Simulation summary

Q: What does ωB97M-V/C-PCM//B3LYP-D4 give for Si-Si bond oxidation by peracetic acid in water (Si cluster model Si(SiH3)3-SiH3) (oxidation by a one-step mechanism, 1 mol dm⁻³ etchant, 3 explicit water molecules added) (remark: this method missed its lab check; the change with temperature is unreliable)?
A: The log10 of the reaction rate per bond in 1/s from the Eyring equation at 80 °C with 1 M etchant is -7.5.

Task: estimate the ωB97M-V/C-PCM//B3LYP-D4 result for the aqueous cleavage of the Si-Si bond of SiH3-SiH3 (a cluster model of silicon) by F⁻ (3 further explicit waters, etchant at 1 mol/L, associative path) (remark: this method missed its lab check; the change with temperature is unreliable).
Answer: log10 of the reaction rate per bond in 1/s from the Eyring equation at 80 °C with 1 M etchant -0.3

Task: estimate the LC-ωPBE-D3(BJ)/SMD//B3LYP-D4 result for the aqueous cleavage of the Si-N bond of Si(OH)3-N(SiH3)2 (a cluster model of silicon nitride) by H2SO4 (3 further explicit waters, etchant at 1 mol/L, its parts already together, associative path) (remark: this method missed its lab check; the change with temperature is unreliable; ωB97M-V's Si-N barriers are far below those from measured etch rates).
Answer: base-10 logarithm of the per-bond Eyring rate in s⁻¹ at 80 °C and a pre-associated etchant concentration of 1 mol L⁻¹ 4.8 and base-10 logarithm of the per-bond Eyring rate in s⁻¹ at 160 °C and a pre-associated etchant concentration of 1 mol L⁻¹ 4.4

Task: estimate the r²SCAN-D4/SMD//B3LYP-D4 result for H3O⁺-assisted hydrolytic Si–C bond rupture in aqueous medium (Si(CH2SiH3)2F-CH2SiH3 cluster for SiC or SiCO) (explicit solvation by 3 extra waters, 1 molar etchant, direct channel, not via an adduct) (remark: this method missed its lab check; the change with temperature is unreliable; probably too high, as the hydronium must stay beside the bond).
Answer: log10 of the reaction rate per bond in 1/s from the Eyring equation at 80 °C with 1 M etchant -12.5 and log10 of the reaction rate per bond in 1/s from the Eyring equation at 160 °C with 1 M etchant -9.4

Q: What does LC-ωPBE-D3(BJ)/SMD//B3LYP-D4 give for aqueous-phase H2PO4⁻ attack cleaving the Ti–N linkage of the Ti(OH)3-NHTi(OH)3 cluster representing an oxidized titanium nitride surface (extra explicit waters: 3, etchant: 1 M, path: new group binds to the metal first) (remark: this method missed its lab check; the change with temperature is unreliable; the metal has fewer neighbors than in many solids, so may react far more easily than its film; the metal may hold too few waters; ωB97M-V's barriers on metals are below measured ones; forms with a further bridge, which can be much lower, were left out)?
A: The log10 of the reaction rate per bond in 1/s from the Eyring equation at 80 °C with 1 M etchant is 7.0 and the log10 of the reaction rate per bond in 1/s from the Eyring equation at 160 °C with 1 M etchant is 8.3.

Q: What does PBE0-D3(BJ)/SMD//B3LYP-D4 give for the aqueous SiH2(SiH3)-H + OH⁻ reaction (Si-H cleavage, Si cluster model) (3 additional explicit water molecules, 1 M etchant, associative mechanism) (remark: this method missed its lab check; the change with temperature is unreliable)?
A: The log10 of the reaction rate per bond in 1/s from the Eyring equation at 80 °C with 1 M etchant is 2.1.

Task: estimate the LC-ωPBE-D3(BJ)/SMD//B3LYP-D4 result for the aqueous-phase reaction of SiH(OH)2–OSiH3 (HSQ cluster model) with HF plus H3O⁺ that breaks the Si–O bond (associative reaction path, 1 M etchant as a preformed complex, 3 added explicit waters) (remark: this method missed its lab check; the change with temperature is unreliable).
Answer: base-10 logarithm of the per-bond Eyring rate in s⁻¹ at 80 °C and a pre-associated etchant concentration of 1 mol L⁻¹ 1.8

Task: estimate the PBE0-D3(BJ)/SMD//B3LYP-D4 result for the aqueous cleavage of the Si-O bond of Si(OH)3-OAs(OH)2 (a cluster model of arsenic-doped oxide) by OH⁻ (3 further explicit waters, etchant at 1 mol/L, associative path) (remark: this method missed its lab check; the change with temperature is unreliable).
Answer: log10 of the reaction rate per bond in 1/s from the Eyring equation at 80 °C with 1 M etchant 6.0

Task: estimate the DLPNO-CCSD(T)/CBS//B3LYP-D4 plus ωB97M-V/SMD solvation result for Si-Si bond oxidation by peracetic acid in water (Si cluster model Si(SiH3)2(OH)-SiH3) (microsolvated by 3 additional H2O, c(etchant) = 1 mol/L, oxidation in multiple steps) (remark: this method missed its lab check; the change with temperature is unreliable).
Answer: log10 of the reaction rate per bond in 1/s from the Eyring equation at 80 °C with 1 M etchant -3.5

Task: estimate the LC-ωPBE-D3(BJ)/SMD//B3LYP-D4 result for the aqueous cleavage of the Si-O bond of SiF3-OSiH3 (a cluster model of SiO2) by HF2⁻ (3 further explicit waters, etchant at 1 mol/L, associative path) (remark: this method missed its lab check; the change with temperature is unreliable; rough, as its top isn't a saddle).
Answer: log10 of the reaction rate per bond in 1/s from the Eyring equation at 80 °C with 1 M etchant 7.1

Task: estimate the PBE0-D3(BJ)/SMD//B3LYP-D4 result for the aqueous Ge(GeH3)3–H + F⁻ reaction (Ge–H scission, cluster model of germanium) (explicit solvation by 3 extra waters, 1 molar etchant, direct channel, not via an adduct) (remark: this method missed its lab check; the change with temperature is unreliable; ωB97M-V's barriers for Ge and SiGe are far above those from measured etch rates).
Answer: log10 of the reaction rate per bond in 1/s from the Eyring equation at 80 °C with 1 M etchant -13.7

Q: What does PBE0-D3(BJ)/SMD//B3LYP-D4 give for the Si-O bond-breaking step in the etching of borosilicate glass by aqueous HF + H3O⁺ (cluster model SiF3-OB(OH)2) (associative reaction path, 1 M etchant as a preformed complex, 3 added explicit waters) (remark: this method missed its lab check; the change with temperature is unreliable)?
A: The base-10 logarithm of the per-bond Eyring rate in s⁻¹ at 80 °C and a pre-associated etchant concentration of 1 mol L⁻¹ is 3.7.